Simulation summary

Crystal & Symmetry & System & Functional & Calculated VBM–CBM gap [eV] \\
\hline
Si$_{6}$Ge$_{3}$CSn$_{2}$ & P1 & - & PBE & 0.00 \\
Mn2CoNi & P4/mmm & (110) surface, 4.0 Å film & BLYP & 0.00 \\